{"compound": "cubic MgInGe", "space_group": "F-43m", "method": "PET-OMAD-S (machine-learned potential)", "min. optical phonon freq. at Γ (imag. as negative) [cm⁻¹]": 118.0}
{"compound": "tetragonal Fe8Co7Ni", "space_group": "P4/mmm", "system": "(001) biaxial strain, ε = -2%", "method": "DFT-PBE", "volume [Å^3/atom]": 11}